DFT results

PET-OMat-S (machine-learned potential) predicts that the Cd4As2S(11-20) surface (P3m1) (4.4 Å thick film) has a surface energy of 0.14 J/m2.

PET-MAD-S 1.6 (machine-learned potential) predicts that the Li2AgPb(110) surface (F-43m) (4.7 Å thick film) has a surface energy of 0.59 J/m2.

LDA gives the TiCoNi2Al2(010) surface (Amm2) (4.1 Å thick film) (remark: doubtful: it includes the strain energy of another functional's geometry) a surface energy of 2.31 J/m2.

LDA predicts that the Ti2SiGe(100) surface (C2/m) (4.3 Å thick film) (remark: doubtful: it includes the strain energy of another functional's geometry) has a surface energy of 1.22 J/m2.

SevenNet-0 (machine-learned potential) predicts that the lithium aluminum disulfide(11-20) surface (R3m) (11.3 Å thick film) has a surface energy of 0.31 J/m2.

PET-OMAD-S (machine-learned potential) gives the Pd2GeSi(100) surface (Pmn2_1) (3.5 Å thick film) a surface energy of 1.29 J/m2.

PET-OMat-S (machine-learned potential) gives the CdZnSSe(11-20) surface (P3m1) (8.2 Å thick film) a surface energy of 0.27 J/m2.

LDA predicts that the HfTiC2(110) surface (P4/mmm) (8.9 Å thick film) (remark: doubtful: it includes the strain energy of another functional's geometry) has a surface energy of 2.01 J/m2.

PBE gives the (001) surface of monoclinic HfO2 (P21/c) (5.3 Å film) (remark: doubtful: a label or description may not fit the structure that was computed) a surface energy of 1.16 J/m2.

PBE gives the lithium iron arsenide(100) surface (P4/nmm) (3.8 Å thick film) a surface energy of 1.03 J/m2.

PBE predicts that the Y2ScNbO7(010) surface (Cm) (4.8 Å thick film) has a surface energy of 1.22 J/m2.

PBE gives the alpha-tellurium dioxide(001) surface (5.6 Å thick film) (remark: doubtful: it includes the strain energy of another functional's geometry) a surface energy of 0.95 J/m2.

PBEsol gives the WTa(100) surface (Cmmm) (12.8 Å thick film) a surface energy of 3.76 J/m2.

PW91 predicts that the InScZnO4(11-20) surface (R3m) (6.8 Å thick film) (remark: doubtful: it includes the strain energy of another functional's geometry) has a surface energy of 1.12 J/m2.

r2SCAN predicts that the Na2Ag3Cl5(010) surface (C2/m) (3.9 Å thick film) (remark: doubtful: it includes the strain energy of another functional's geometry) has a surface energy of 0.27 J/m2.

revPBE gives the Ti2AgIn(110) surface (P4mm) (9.3 Å thick film) (remark: doubtful: it includes the strain energy of another functional's geometry) a surface energy of 1.01 J/m2.

PBEsol predicts that the Al2AsSb(11-20) surface (R3m) (6.3 Å thick film) has a surface energy of 0.70 J/m2.

PBEsol predicts that the MgCu(110) surface (P4mm) (8.8 Å thick film) has a surface energy of 1.06 J/m2.

PET-OMat-S (machine-learned potential) predicts that the FeCoB2(010) surface (Pmc2_1) (7.9 Å thick film) has a surface energy of 2.93 J/m2.

PET-OMat-S (machine-learned potential) predicts that the Sr2ZrTiO6(100) surface (I4/m) (11.4 Å thick film) has a surface energy of 0.90 J/m2.

PBE+D3 predicts that the lanthanum orthoantimonate(010) surface (Pbcn) (12.9 Å thick film) has a surface energy of 1.19 J/m2.

PBEsol predicts that the YScInN3(110) surface (I4mm) (9.5 Å thick film) (remark: doubtful: it includes the strain energy of another functional's geometry) has a surface energy of 1.02 J/m2.

PBEsol gives the Ga2Ta3(100) surface (P4/mbm) (6.8 Å thick film) a surface energy of 2.93 J/m2.

MACE-MPA-0 (machine-learned potential) predicts that the (110) surface of L10 AuCu (P4/mmm) (12.0 Å film) has a surface energy of 1.00 J/m2.

MACE-MPA-0 (machine-learned potential) gives the K4SeTe(11-20) surface (R-3m) (11.1 Å thick film) a surface energy of 0.23 J/m2.

PBE predicts that the C49 titanium disilicide(001) surface (Cmcm) (8.9 Å thick film) (remark: doubtful: it includes the strain energy of another functional's geometry) has a surface energy of 1.63 J/m2.

PET-OMAD-S (machine-learned potential) predicts that the RuIr(11-20) surface (R-3m) (5.4 Å thick film) has a surface energy of 3.29 J/m2.

PBE predicts that the rock-salt yttrium monoselenide(001) surface (Fm-3m) (14.2 Å thick film) (remark: doubtful: it includes the strain energy of another functional's geometry) has a surface energy of 0.34 J/m2.

PBEsol predicts that the GaAlS3(001) surface (C2/m) (6.8 Å thick film) has a surface energy of 0.69 J/m2.

PBE predicts that the PdNiSi2(010) surface (P2_1/m) (3.4 Å thick film) has a surface energy of 1.43 J/m2.

PBE+D3(BJ) predicts that the wurtzite aluminum phosphide(10-10) surface (10.0 Å thick film) (remark: doubtful: it includes the strain energy of another functional's geometry) has a surface energy of 1.03 J/m2.

PBE+D4 predicts that the (11-20) surface of HgCdSe2 (P3m1) (4.4 Å film) (remark: doubtful: it includes the strain energy of another functional's geometry) has a surface energy of 0.29 J/m2.